Computed values

Within r2SCAN, tetragonal yttrium titanium manganese germanide YTiMnGe2 (I-4m2, no. 119) is found to have a V/N of 18.5 Å^3/atom.
monoclinic sodium silver iodide NaAg2I3 (Cc, no. 9) was studied in r²SCAN+rVV10, where its V/N equals 37.2 Å^3/atom.